compound & space group & system & theory & result & measured \\
\hline
hexagonal caesium selenide (Cs2Se) & P63/mmc & - & PBE+D3 & bulk modulus B 15 GPa & - \\
CaNi9Ag2 & P63/mmc & - & PBE & max. atomic spin moment m_s 0.520 μB & - \\
rhombohedral Cd4S2SeTe & R3m & under biaxial strain of +2% in the (0001) plane & Stillinger-Weber (force field) & ΔE vs. the undeformed cell 7.256 meV/atom; average in-plane stress (tensile positive) 2.041 GPa & - \\
Ba2SnTiO6 & Amm2 & +0.5% biaxial strain in the (001) plane & PBEsol & volume per atom 13.6 Å^3/atom & - \\
tetragonal Rb2Ca2AsSb & P4mm & under biaxial strain of +1% in the (001) plane & LDA & calculated smallest direct gap 1.548 eV & - \\
tetragonal Ag2CoAl & P4/mmm & - & r²SCAN & volume per atom 14.5 Å^3/atom & - \\
monoclinic Si8CGe7 & C2 & +1.5% (001) biaxial strain, out-of-plane dimension fixed & r²SCAN & electron band mass 0.29 m_0 & - \\
orthorhombic Al3PAs2 & Imm2 & - & GFN1-xTB (tight binding) & lowest q = 0 optical phonon frequency ν_opt (minus sign if imaginary) 68.01 cm^-1 & - \\
monoclinic GeSi5 & P2/m & external pressure of 1 GPa & HSE06@PBE & calculated smallest direct gap 1.217 eV & - \\
cubic SrSn3 & Pm-3m & - & PBEsol & lowest q = 0 optical phonon frequency ν_opt (minus sign if imaginary) -32.88 cm^-1 & - \\
MnP-type NiSi & Pnma & +0.8% biaxial strain in the (001) plane & PBEsol & maximum distance from Si to its first-shell neighbors 2.685 angstrom; out-of-plane strain ε_⊥ for the (001) orientation -0.850 % & - \\
B2 YMg & - & - & PBEsol & density of states within about 0.2 eV of the Fermi energy 1.260 states/eV per atom; average electron speed at the Fermi level 3.018 10⁵ m/s; polycrystalline shear modulus in the Voigt-Reuss-Hill approximation 21.05 GPa; polycrystalline Young's modulus (Hill) 54.35 GPa; elastic tensor component C11 53.65 GPa; elastic tensor component C12 38.17 GPa & shear modulus = 26.8 GPa (Voigt average from measured stiffnesses), C11 = 53.3 GPa, C12 = 36.4 GPa \\